DFT results

tetragonal Y₂P (#129) by PBEsol (remark: without LO-TO splitting) → highest zone-center phonon 262 cm⁻¹